- gaseous CH3CHFCH3⁺, doublet, cation of: 2-fluoropropane: ωB97X-D3(BJ) zero-point energy E$_{ZP}$ 2.502 eV
- gaseous AlMe(SiH3)⁺, singlet, cation of: methyl(silyl)aluminium: ωB97X-D3(BJ) zero-point energy E$_{ZP}$ 1.646 eV
- gaseous Te(vinyl)2, name: divinyltellurium: ωB97X-D3(BJ) zero-point energy E$_{ZP}$ 2.309 eV
- gaseous Ir(MeCp)(C4H6)⁺, doublet, cation of: (butadiene)(methylcyclopentadienyl)iridium: ωB97X-D3(BJ) zero-point energy E$_{ZP}$ 5.530 eV